Calculated properties

Compound & Symmetry & Case & Theory & Remark & Result \\
\hline
an interstitial N2 molecule in amorphous In-Zn oxide (In:Zn = 5:1) & - & mean over sites beside voids & HSE06 (relaxed in HSE06) & a learned potential made the glass; not checked against measurements; a lower hop is often missed; one hop doesn't show how mobile it is & lowest single-hop barrier (charge 0, N2 moves to another place) 1.77 eV \\
beta-Ga2O3 & C2/m & P on Ga's site, tetrahedral Ga site, charge +2 & HSE06 (partly with r²SCAN force constants) + T-matrix & not checked against measurements; the defect's scattering is probably a little low; a charged defect's resonance can depend on the cell's size & lowest resonant phonon-scattering frequency (sharp or broad, from the scattering phase shifts) 3.1 THz \\
gas-phase ion-pair formation e⁻ + CoCp(SMe2) → CoCp⁻ + Me2S⁺ + e⁻ & - & - & ωB97M-V//ωB97X-D3(BJ) & not checked against measurements; a structure keeps a stray imaginary mode & thermochemical threshold energy at 0 K 9.26 eV \\
fluorinated (0001)-oriented alpha-phase Al₂O₃, fluorine areal density 15.3×10¹⁴ cm⁻² & - & ligand transfer F* + SiFCl3 → Cl* + SiF2Cl2, which hands Cl to a top Al atom (originally bonded to 3 O and 3 F), 1.37 nm² cell & r²SCAN+rVV10 & not checked against measurements & adsorption energy before reaction (negative if bound) -0.30 eV; reaction energy (from the separated reactants to the separated products, in the surface's lowest form found) 0.60 eV \\
the aqueous conversion of [Pb(C4H3O6)(H2O)2]⁻ (square pyramidal, singlet, ligand bound by 1 alcohol O, 1 alcohol OH and 1 carboxyl O, protonated at coordinated alcohol O) to [Pb(C4H3O6)(H2O)]⁻ (seesaw, singlet, ligand bound by 1 alcohol O, 1 alcohol OH and 1 carboxyl O, protonated at coordinated alcohol O) & - & balanced by liquid water; ligand, in any protonation state: L-tartrate & ωB97M-V/SMD//B3LYP-D4 with 12 explicit outer waters and a learned potential's vibrations & not checked against measurements; unsure by about 10 kJ/mol & standard Gibbs energy change at 25 °C 3.0 kJ/mol \\
the reaction CH4* → CH3* + H* on Al/Co-terminated CoAl(110) precovered with 7.7 CH3 per nm² & - & 0.91 nm² cell & r²SCAN+rVV10//rev-vdW-DF2 & the same calculation in rev-vdW-DF2 missed its lab check on clean surfaces' barriers; the energy of spin polarization is rev-vdW-DF2's; the program warned about an electronic state; the barrier may be too high, as the path starts above the reactants' lowest state; the slab's lower magnetic state isn't used & reverse activation barrier from the separately adsorbed products 0.60 eV \\
an O vacancy with added NH near the interface of amorphous HfO2 on monolayer WSe2 & - & 2.0 Å into the amorphous HfO2 from interface 1 & HSE06+D3(BJ) & one site in one model; a metastable level; the passivant doesn't stay bonded at the defect; this method missed its lab check & transition level above valence band of monolayer WSe2 (-1/-2) 0.00 eV \\
pristine (10-10)-oriented slab of wurtzite-phase ZnO & - & Cl atom (in Cl3Si; bonded to Si, and to Zn of the surface; Cl-Si 2.17 Å, Cl-surface Zn 2.42 Å) of the adsorbed product of the step Si2Cl6 → SiCl3* + SiCl3* (SiCl3 = trichlorosilyl), coverage 0.75 per nm² & HSE06 ΔSCF on r²SCAN+rVV10 geometries & not checked against measurements; the product may have lower forms & core-level Cl 2p3/2 binding-energy shift (relative to Cl bonded to Si in gaseous Si2Cl6) -1.63 eV \\
reaction Mo((CH₃)₃CN)2(N(CH₃)₂)2* → Mo(CH₃C(CH₂)(CH₃)N)((CH₃)₃CN)(N(CH₃)₂)2* + H* on Mo(321) precovered with 16.2 B per nm² & - & 1.67 nm² cell & harmonic transition-state theory on rev-vdW-DF2 & this method missed its lab check on clean surfaces' barriers; the barrier may be far too high, as the path may not begin at the reactant's lowest pose; may be too fast, as any rise to the separated fragments isn't counted & log10 of the reaction probability per collision from the gas (300 °C) 0.0 \\
(Be, Hf)-codoped w-GaN with Be on 8.33% and Hf on 8.33% of cation sites & - & stress-free, one quasi-random Ga40Be4Hf4N48 cell & PBEsol & not checked against measurements & lattice constant a 3.189 Å; lattice constant c 5.155 Å \\
diamond cubic Si & - & Fe_{Si} & r²SCAN with HSE06 band edges & a further charge may be stable; a lower state may be missing; this method missed its lab check & highest stable charge 1 e \\
CCCH2CH2CH(C)O adsorbed on Ir(100) & - & - & rev-vdW-DF2 & this method missed its lab check & formation energy (against CH4(g), H2O(g) and H2(g)) 5.38 eV \\
a-InGaZnO₄ surface at a coverage of 6.9 OH/nm² & - & band of the O-H stretch of OH bonded to two Ga (one mode per cell) at the reacting site after the step O-GaMe2* + H2O → O-GaMe(OH)* + CH4 (earlier: GaMe3 binds at O-H and loses Me as CH4), 1.2 nm² cell & rev-vdW-DF2 & one small patch, and a learned potential made the glass; the product may have lower forms & mean length of the stretching bonds 0.972 Å \\
Ru & P63/mmc & randomly placed Cl atoms on Ru sites, 3.1 per 100 lattice sites & PBEsol & - & typical distance from Cl to the nearest Cl 3.55 Å; typical distance from Cl to the nearest Ru 2.30 Å; typical distance from Ru to the nearest Ru 2.60 Å \\
bare Pt(111) & - & F atom (in F5W; bonded to W; F-W 1.86 Å; one of 4 alike) of the adsorbed product of the step WF6 → WF5* + F*, coverage 0.94 per nm² & r²SCAN ΔSCF on r²SCAN+rVV10 geometries & its lab check passed, but had no case like this; the program warned about the relaxation's electronic state; the product may have lower forms & core-level F 1s binding energy (from the Fermi level, calibrated to one measured line) 683.99 eV \\
Ir_i in amorphous ZrSiO₄ & - & charge 0, mean over cells & HSE06 on r²SCAN geometries & not checked against measurements; a learned potential made the glass; a lower path may be missing & barrier to migrate 10 Å from its lowest site 2.25 eV \\
the gas-phase protolysis WH2Br3 + H2 → WH3Br2 + HBr & - & - & ωB97M-V//ωB97X-D3(BJ) & - & Eckart tunneling factor at the highest transition state (100 °C) 1.1; Eckart tunneling factor at the highest transition state (200 °C) 1.1; Eckart tunneling factor at the highest transition state (300 °C) 1.1; Eckart tunneling factor at the highest transition state (400 °C) 1 \\
amorphous In-Ga-O with In:Ga = 3:1 & - & O atom (neighbours In at 2.12 Å (which has 6 O), In at 2.17 Å (6 O), In at 2.20 Å (5 O), In at 2.24 Å (7 O)), defect-free, quenched sample 6, 1 eV broadening, energy scale calibrated to ZnO's measured peak & LAK with a full core hole on r²SCAN geometries & not checked against measurements; a learned potential made the glass & peak cross-section of the O K-edge absorption (1st of 3 peaks) 1.18 Mb; peak cross-section of the O K-edge absorption (2nd of 3 peaks) 0.90 Mb; peak cross-section of the O K-edge absorption (3rd of 3 peaks) 0.73 Mb \\
Ti & P63/mmc & close-packed steps (A and B in turn) on the (0001) surface, unreconstructed, one layer high & LDA on rescaled PBEsol geometries & the same calculation in r2SCAN+rVV10 missed its lab check & step formation energy per length (extrapolated to an isolated step from terraces 5.0 to 13.8 Å wide) 83.8 meV/Å \\
the reaction CH3CH(CH3)OH* → CH3CH(CH2)OH* + H* on Rh(111) precovered with 1.3 hfac per nm² & - & 1.57 nm² cell, hfac: hexafluoroacetylacetonate & harmonic transition-state theory on rev-vdW-DF2 & this method missed its lab check on clean surfaces' barriers; may be too fast, as any rise to the separated fragments isn't counted & log10 of the forward rate constant in s⁻¹ (200 °C) 7.9; log10 of the forward rate constant in s⁻¹ (300 °C) 8.7; log10 of the forward rate constant in s⁻¹ (400 °C) 9.4 \\
amorphous indium gallium zinc oxide with an atomic ratio of In:Ga:Zn = 1:1:2 & - & Ga atom (bonded to 4 O; 3.84 Å from the defect) at interstitial H (charge -1; as a hydroxyl; nearest metals Zn at 2.5 Å, Zn at 2.6 Å, Ga at 2.7 Å, In at 2.9 Å and Zn at 3.0 Å) & LAK on r²SCAN geometries & such values missed their lab check; a learned potential made the glass; metals trap two of the electrons, and in HSE06 such forms are almost never as stable as charge +1; includes a lasting rearrangement of the glass & quadrupole coupling C_Q of ⁷¹Ga 10.9 MHz \\
a-HfO₂-coated a-SiO₂ & - & Si atom (bonded to 4 O at 1.57 to 1.64 Å; bonded to the added O; 0.3 Å into the amorphous SiO2 from the interface) at interstitial O (charge -2; 1.1 Å into the amorphous HfO2 from the interface) in a stack & HSE06 ΔSCF & atoms' shifts narrowly missed their lab check; one small model of the interface; the frozen core made Si's shifts 12% too large in test molecules & core-level Si 2p binding-energy shift (relative to the mean line inside the amorphous SiO2 without the defect) -1.92 eV \\
hafnium zirconium oxide (HfZrO₄) & No. 7 & W_{Hf}–Si_{Hf} pair, polar orthorhombic phase, Hf and Zr in alternate (001) planes, charge +1, spin 1/2, about C1 symmetry, nucleus: O with 1 W at 1.87 Å and 2 Zr at 2.09 to 2.16 Å, 1.87 Å from the atom with the most spin & HSE06 & - & principal ¹⁷O hyperfine value (smallest in size) -4.15 MHz; principal ¹⁷O hyperfine value (middle in size) 5.07 MHz; principal ¹⁷O hyperfine value (largest in size) 9.44 MHz; core-polarization part of the isotropic ¹⁷O hyperfine coupling -0.67 MHz \\
rutile TiO2 & P42/mnm & Tc on Ti's site, charge +2, spin 1/2, about C2 symmetry, nucleus: O with 1 Tc at 1.74 Å and 2 Ti at 2.20 Å, 1.74 Å from the atom with the most spin & HSE06 & - & net p spin on the atom (in its PAW sphere) -0.036 electrons \\